Calculated properties

Within LDA (VWN), a film with its surfaces parallel to the (110) planes of ZrCu2In (thickness ≈ 9 Å) is found to have a theoretical band-gap energy of 0.00 eV.

Within PBEsol, a (110)-oriented surface of Sc3HfCu2 in P4/mmm (film thickness 4.5 Å) is found to have a theoretical band-gap energy of 0.00 eV.

The (110) surface of ScAg8Zn2 in C2/m (7.9 Å film) was studied in HSE06, where its theoretical band-gap energy equals 0.00 eV.

The (100) surface of PbSnS2 in Pmmn (8.2 Å film) was studied in vdW-DF-cx, where its theoretical band-gap energy equals 1.00 eV. In experiments on bulk PbSnS2 (Pnma), the optical gap is 1.05 eV.

Within PBEsol, a (100)-oriented surface of AgSn4Sb5 in I4/mmm (film thickness 8.5 Å) is found to have a theoretical band-gap energy of 0.00 eV.

Within HSE06, a (010)-oriented surface of Ni2SnSb in Pbcm (film thickness 10.2 Å) is found to have a theoretical band-gap energy of 0.00 eV.

Ag4B4TeSSe6 in P1 was studied in M08-HX, where its theoretical band-gap energy equals 4.47 eV.

A (001)-oriented surface of TiSiO4 in P-421m (film thickness 11.4 Å) was studied in HSE06, where its theoretical band-gap energy equals 3.41 eV.